{"compound": "Pb3CdSe4", "space_group": "R-3m", "system": "Bi_Pb defect (site 1 of 2), 1 of 12 replaced", "method": "DFT-PBE", "remark": "doubtful: it includes the strain energy of another functional's geometry", "substitutional energy [eV]": 0.80}
{"compound": "SnSi3C2Ge2", "space_group": "R3m", "system": "Bi_Sn defect, 1 of 4 replaced", "method": "rSCAN", "remark": "doubtful: it includes the strain energy of another functional's geometry", "substitutional energy [eV]": 1.95}
{"compound": "2H beta-gallium monoselenide", "system": "Zn_Ga defect, biaxial ε∥ = -0.8% on (0001), doping level 1/16", "method": "PBE+D3(BJ)", "substitutional energy [eV]": 0.74}
{"compound": "Hf3ZrNb4N8", "space_group": "P-6m2", "system": "B_N defect (next to 3 Hf and 3 Nb), 1 of 16 replaced", "method": "WC", "remark": "doubtful: it includes the strain energy of another functional's geometry", "substitutional energy [eV]": 2.51}
{"compound": "CsCl-type TiFe", "system": "Ru_Fe defect, 1 of 16 replaced", "method": "DFT-r2SCAN", "remark": "doubtful: it includes the strain energy of another functional's geometry", "substitutional energy [eV]": -1.05}
{"compound": "Hf2TiC3", "space_group": "P-3m1", "system": "Zr_Ti defect, 1 of 4 replaced", "method": "optB88-vdW", "remark": "doubtful: it includes the strain energy of another functional's geometry", "substitutional energy [eV]": -0.06}
{"compound": "TiTaSi4", "space_group": "C2", "system": "Ge_Si defect (site 1 of 4), 1 of 20 replaced", "method": "SevenNet-l3i5 (machine-learned potential)", "substitutional energy [eV]": 0.34}
{"compound": "diamond cubic elemental silicon", "system": "Ge_Si defect, 1 of 54 replaced", "method": "DFT-r2SCAN", "substitutional energy [eV]": 0.05}